According to r2SCAN+U+rVV10, monoclinic MnTcCl$_{6}$ (space group C2) has an electron effective mass along a of 2.3 m_e and an electron effective mass m$_{e}$* along the b direction of 2.4 m_e. According to r2SCAN, Ti3WRh2 (space group P4/mmm) has a 400–700 nm absorption cross section per volume of a sphere in water in the small-particle limit of 12 μm²/μm³ and a 700–1350 nm absorption cross section per volume of a sphere in water in the small-particle limit of 3.5 μm²/μm³. At the r2SCAN+rVV10 level, C18H24CdN10O6 (space group P-1) shows a nearest-neighbour C–H distance of 1.08 Å, a nearest-neighbour O–N distance of 1.24 Å, a nearest-neighbour C–N distance of 1.33 Å and a nearest-neighbour Cd–N distance of 2.33 Å. According to r2SCAN, trigonal LiMnIO$_{6}$ (space group P312) has an atomic volume of 11.1 Å³/atom. At the r2SCAN level, monoclinic Ti$_{6}$Ni$_{5}$Zn (space group C2/m) shows an atomic volume of 13.7 Å³/atom. According to r2SCAN, hexagonal YPt$_{2}$Sn (space group P6$_{3}$/mmc) has a lightness (L*) of 71, a CIE a* of 8, a b* coordinate in CIELAB colour space of 10 and a C* of 13. According to r2SCAN, BaMg4Ga (space group Pmma) has a nearest-neighbour Mg–Ga distance of 2.71 Å and a nearest-neighbour Ba–Ga distance of 3.38 Å. At the r2SCAN level, K2Zn3S4 (space group Ibam) shows an EFG tensor eigenvalue V$_{zz}$ for K of 0.64 ×10²¹ V/m², an asymmetry parameter of the electric field gradient at K of 0.37, an absolute value of eQV_zz/h at the potassium nucleus of 0.936 MHz, a highest nuclear quadrupole resonance frequency of potassium of 0.478 MHz, an EFG tensor eigenvalue V$_{zz}$ for S of -3.48 ×10²¹ V/m² and an asymmetry parameter of the electric field gradient at S of 0.93. According to r2SCAN+rVV10, rhombohedral Tl$_{4}$Dy$_{3}$TmS$_{8}$ (space group R$\bar{3}$m) has an electron mass m* in the basal (ab) plane of 1.2 m_e and an electron effective mass m$_{e}$* along the c direction of 0.68 m_e. According to r2SCAN+rVV10, triclinic Rb$_{2}$KPaI$_{8}$ (space group P$\bar{1}$) has an occupation n_4p per Rb atom of 6.0, an occupied Rb 4p band center relative to the valence band maximum of -9.91 eV, an occupation n_3p per K atom of 6.0, an occupied K 3p band center relative to the valence band maximum of -13.11 eV, an occupation n_6d per Pa atom of 2.8 and an occupation n_5f per Pa atom of 1.7. At the r2SCAN level, monoclinic CoRhSn$_{4}$ (space group C2/c) shows a density of states at the Fermi energy including spin-orbit interaction of 0.30 per eV per atom. At the HSE06 level, SrCuF4 (space group Cmc21) shows a maximum absolute site-projected moment within Cu spheres of 0.82 μB. According to r2SCAN, monoclinic CaYRu$_{2}$Si$_{4}$ (space group Pm) has a ΔE$_{f}$ of -0.79 eV per atom. According to r2SCAN, trigonal KLiTiF$_{6}$ (space group P312) has an EFG tensor eigenvalue V$_{zz}$ for F of 4.38 ×10²¹ V/m² and an asymmetry parameter of the electric field gradient at F of 0.02. According to r2SCAN+rVV10, C12H16Cl2N2Si (space group P-1) has a m*$_{DOS}$ (electrons) of 13 m_e, an effective DOS N$_{c}$ (T = 300 K) of 1.1e+21 per cm³, an energy separation to the next conduction band of 0.22 eV, a hole effective mass m$_{h}$* of 4.6 m_e, a hole DOS effective mass of 6.8 m_e and a N$_{V}$ (300 K) of 4.5e+20 per cm³. At the r2SCAN level, tetragonal Sr$_{2}$TiPd$_{3}$Sb$_{4}$ (space group P$\bar{4}$m2) shows a nearest-neighbour Pd–Sb distance of 2.70 Å, a nearest-neighbour Ti–Sb distance of 2.75 Å and a nearest-neighbour Sr–Pd distance of 3.47 Å. At the r2SCAN level, MgPt2Si (space group Cmcm) shows a width of the photon-energy range with hyperbolic dispersion of 0.00 eV and a ⟨ε$_{2}$^inter⟩ (800–2500 nm) of 25. At the r2SCAN+rVV10 level, monoclinic C$_{6}$H$_{7}$Cl$_{2}$N (space group P2$_{1}$/c) shows an EFG tensor eigenvalue V$_{zz}$ for N of 2.22 ×10²¹ V/m², an asymmetry parameter of the electric field gradient at N of 0.80, an absolute value of eQV_zz/h at the nitrogen nucleus of 1.10 MHz and a highest nuclear quadrupole resonance frequency of nitrogen of 1.05 MHz. According to r2SCAN, LaMg2Ni2 (space group I4/mmm) has an EFG tensor eigenvalue V$_{zz}$ for La of 6.81 ×10²¹ V/m², an asymmetry parameter of the electric field gradient at La of 0.00, an absolute value of eQV_zz/h at the lanthanum nucleus of 33.9 MHz, a highest nuclear quadrupole resonance frequency of lanthanum of 7.27 MHz, an EFG tensor eigenvalue V$_{zz}$ for Mg of -0.15 ×10²¹ V/m² and an asymmetry parameter of the electric field gradient at Mg of 0.00. At the r2SCAN level, rhombohedral Hf$_{3}$NbC$_{2}$N$_{2}$ (space group R$\bar{3}$m) shows a lightness (L*) of 79, a CIE a* of 14, a b* coordinate in CIELAB colour space of 48 and a C* of 50. At the r2SCAN level, hexagonal NbRuAs (space group P$\bar{6}$2m) shows an occupation n_4d per Nb atom of 4.3, a normalized first moment of the occupied Nb 4d projected density of states about E$_{F}$ of -2.96 eV, an occupation n_4d per Ru atom of 7.3, a normalized first moment of the occupied Ru 4d projected density of states about E$_{F}$ of -2.94 eV, an occupation n_4s per As atom of 1.4 and a normalized first moment of the occupied As 4s projected density of states about E$_{F}$ of -12.95 eV. At the HSE06 level, orthorhombic K$_{2}$SrCdP$_{2}$ (space group Pmc2$_{1}$) shows a calculated lowest direct bandgap of 1.31 eV and a calculated E$_{g}$^SOC of 1.31 eV. At the r2SCAN+rVV10 level, trigonal KPbInBr$_{6}$ (space group P$\bar{3}$1c) shows an average Bader volume of K of 22.2 Å^3, an average Bader volume of Pb of 25.7 Å^3, an average Bader volume of In of 15.2 Å^3 and an average Bader volume of Br of 41.4 Å^3. According to r2SCAN, tetragonal BaCa$_{4}$Si$_{3}$ (space group P4/mmm) has an absolute value of eQV_zz/h at the calcium nucleus of 0.588 MHz and a highest nuclear quadrupole resonance frequency of calcium of 0.114 MHz.